DFT results

orthorhombic LuGaO<sub>3</sub> (100) surface, slab thickness = 5.5 Å
functional: HISS
calculated band gap: 4.81 eV

ScPdAg [I4mm]
functional: vdW-DF-cx
calculated band gap: 0.00 eV

MgNbCo<sub>2</sub> [Fm-3m]
functional: HSE06
calculated band gap: 0.00 eV

cubic BaFeO<sub>3</sub> [Pm-3m]
functional: HSE06
calculated band gap: 0.00 eV

BaCaAs2 [P-62m]
functional: PBEsol
calculated band gap: 0.00 eV

K<sub>2</sub>HSBr (010) surface [P2<sub>1</sub>/m], slab thickness = 9.6 Å
functional: HSE12s
calculated band gap: 4.10 eV

CaCuP<sub>2</sub>, slab model of the (100) surface, with a thickness of about 10 Å, orientation given in the ordered crystal's own axes
functional: HSE06
calculated band gap: 0.00 eV

ZrAgAl (10-10) surface [P-62m], slab thickness = 17.6 Å
functional: r2SCAN
calculated band gap: 0.00 eV

Sc<sub>2</sub>InN [P6<sub>3</sub>/mmc]
functional: HSE06
calculated band gap: 0.00 eV

BaMgSnAs<sub>2</sub> (100) surface [Cmc2<sub>1</sub>], slab thickness = 6.8 Å
functional: WC
calculated band gap: 0.00 eV

CdO [P63/mmc]
functional: WC
calculated band gap: 0.00 eV
experiment: CdO (phase not stated): band gap 0.84 eV (indirect)

TaWMo2C4 [P3m1], (11-20) surface, 7.3 Å film
functional: HSE06
calculated band gap: 0.00 eV

Ba<sub>3</sub>Ga<sub>2</sub> (110) surface [C2/c], slab thickness = 12.3 Å
functional: HSE06
calculated band gap: 0.00 eV

SrScIn, (100) film, about 7 Å thick (on the ordered crystal's own axes)
functional: HSEsol
calculated band gap: 0.00 eV

TiNb4 [C2/m], (100) surface, 6.7 Å film
functional: HSE06
calculated band gap: 0.00 eV

In<sub>2</sub>Se (indium(I) selenide) [Cmcm], (001) face, slab thickness = 15.0 Å
functional: LDA
calculated band gap: 0.00 eV

Sc<sub>2</sub>V<sub>2</sub>O<sub>7</sub> (010) surface [C2/m], slab thickness = 8.9 Å
functional: HSE06
remark: doubtful: the cells may differ in a second way, such as a distortion that only some of them made, so their differences needn't come from the stated change
calculated band gap: 2.23 eV

K<sub>2</sub>LiScCl<sub>6</sub> (100) surface [I4/m], slab thickness = 3.4 Å
functional: HISS
calculated band gap: 4.43 eV

Th<sub>2</sub>N<sub>2</sub>S (11-20) surface [P-3m1], slab thickness = 4.0 Å
functional: PBEsol
calculated band gap: 1.50 eV

Hf2Ir [I4/mmm], (001) surface, 5.2 Å film
functional: HSE06
calculated band gap: 0.00 eV

SrCa2Zn2Si2 [R-3m], (11-20) surface, 8.3 Å film
functional: HSE06
calculated band gap: 0.00 eV

BaCuSO [Pmmm]
functional: HSE06
calculated band gap: 0.00 eV

HfTa<sub>4</sub>Si<sub>3</sub> (101) surface [I4/mcm], slab thickness = 11.3 Å
functional: TM
calculated band gap: 0.00 eV

Ti2MoFe [P4/mmm], (110) surface, 4.3 Å film
functional: HSE06
calculated band gap: 0.00 eV

CaTcF<sub>6</sub> (110) surface [Fm-3m], slab thickness = 8.8 Å
functional: mBEEF
calculated band gap: 0.00 eV

CuNi3O4 [Fmmm]
functional: HSE06
calculated band gap: 0.00 eV

SnSi6C [Cm], (010) surface, 7.3 Å film
functional: HSE06
calculated band gap: 0.28 eV

Mg<sub>2</sub>MnI<sub>6</sub> [P-31m], two-dimensional (2D) nanosheet, 2 ML
functional: HISS
calculated band gap: 4.50 eV

Sc<sub>2</sub>GaSn<sub>3</sub> (001) surface [I4<sub>1</sub>/amd], slab thickness = 15.1 Å
functional: LDA
calculated band gap: 0.00 eV

MgAu8Al2 [C2/m], (100) surface, 13.8 Å film
functional: WC
calculated band gap: 0.00 eV

Ta<sub>2</sub>PtPd<sub>4</sub> (100) surface [C2/m], slab thickness = 13.3 Å
functional: LDA
calculated band gap: 0.00 eV

NbMoN (100) surface [P4/nmm], slab thickness = 10.8 Å
functional: HSE06
calculated band gap: 0.00 eV